DFT results

orthorhombic SrCaZnSbAs (Cmc21)
functional: r²SCAN + spin-orbit coupling
remark: The undoped crystal's own electrons and holes change the coefficient by 10 μV/K or more up to 10¹⁸ per cm³ at 900 K, and the second set's often at heavier doping and lower temperature too. Those values hang on the gap, and on giving electrons and holes the same relaxation time. r2SCAN usually makes a gap too narrow. HSE06 gives these bands a gap of 0.83 eV
undoped Seebeck coefficient (a, 300 K): -180 μV/K
undoped Seebeck coefficient (a, 600 K): -199 μV/K
undoped Seebeck coefficient (a, 900 K): -179 μV/K
undoped Seebeck coefficient (b, 300 K): 456 μV/K
undoped Seebeck coefficient (b, 600 K): 286 μV/K
undoped Seebeck coefficient (b, 900 K): 234 μV/K